DFT results

With one-shot HSE06 on r2SCAN+rVV10 orbitals and geometries, we obtain for a free-standing (-111) film of 6 cation layers cut from monoclinic (P21/c) ZrO2 (bare, doped with 1 Ba for Zr and 1 O vacancy per 44 Å² cell, dopants in the middle layers) (remark: not checked against measurements) a solution energy (taking up rock-salt BaO and giving off monoclinic ZrO2) of 1.814 eV per Ba.